Computed values

We ran r2SCAN with HSE06 band edges on a F interstitial defect in c-In2O3 (remark: further charges may be stable) and found that its transition level above valence band (0/-1) is 1.12 eV and its transition level below conduction band (0/-1) is 1.48 eV.
We ran HSE on TiTa3O6 (21-34) (space group R-3, No. 148) (terminated by TiO2 (out of TiTa3O6), with TaO2 (out of TiTa3O6), TiTa2O4 (out of TiTa3O6), Ta3O4 (out of TiTa3O6) and TiTa3O6 beneath, from the bulk band edges) and found that its ionization potential is 4.13 eV.
We ran r2SCAN+rVV10 on Ba4TiP4 (100) (space group P-43n, No. 218) (terminated by 4 Ba (out of Ba4P2), with 2 Ba, 2 P, 4 P and 3 Ti beneath, from the bulk band edges) and found that its electron affinity is 1.28 eV.
When monoclinic PrAl3(BO3)4 (001) (O-terminated, with O and Al beneath, from the bulk band edges) is calculated with r²SCAN (remark: 4f levels left out), the electron affinity is 2.16 eV.